First-principles data

monoclinic CoNiS₄ (space group P2₁/c, no. 14) was studied in HSE, where its calculated band gap Eg equals 0.00 eV.
Within r²SCAN, TiV4W3 (space group P4/mmm) is found to have a calculated band gap Eg of 0.00 eV.
Within r²SCAN, CoNi3 (space group R-3m) is found to have a magnetic moment at the Co site of 1.97 μ_B. In experiments on CoNi3 (Fm-3m), the ordered moment is 1.9 μB (for Co, neutron diffraction).
rhombohedral AgPdRh₂Sc₄ (space group R-3m, no. 166) was studied in r²SCAN, where its mean Bader basin volume V_Bader of Sc equals 10.8 Å³, its mean Bader basin volume V_Bader of Rh equals 25.9 Å³, its mean Bader basin volume V_Bader of Pd equals 23.6 Å³ and its mean Bader basin volume V_Bader of Ag equals 22.9 Å³.
tetragonal PbBa₅P₂ (space group I4/mcm, no. 140) was studied in r2SCAN+rVV10, where its calculated minimum direct band gap equals 0.08 eV and its calculated electronic band gap Eg with SOC included equals 0.00 eV.
Within r²SCAN, rhombohedral Al₉LaSr₂ (space group R-3m, no. 166) is found to have a mean Bader basin volume V_Bader of Sr of 19.3 Å³, a mean Bader basin volume V_Bader of La of 24.3 Å³ and a mean Bader basin volume V_Bader of Al of 21.8 Å³.
Within r²SCAN, monoclinic Ga₄Y₃La₂ (space group P2₁/c, no. 14) is found to have a mean Bader basin volume V_Bader of La of 26.3 Å³, a mean Bader basin volume V_Bader of Y of 18.4 Å³ and a mean Bader basin volume V_Bader of Ga of 33.3 Å³.
Within r2SCAN+rVV10, Sb2TeSe2 (space group R-3m) is found to have an electric field gradient Vzz at Sb of -0.008 ×10²¹ V/m², a Sb-site field-gradient asymmetry parameter of 0.00, a size of the Sb NMR quadrupolar coupling CQ of 0.104 MHz, a highest-frequency Sb NQR line of 0.031 MHz, an electric field gradient Vzz at Te of 18.7 ×10²¹ V/m² and a Te-site field-gradient asymmetry parameter of 0.00.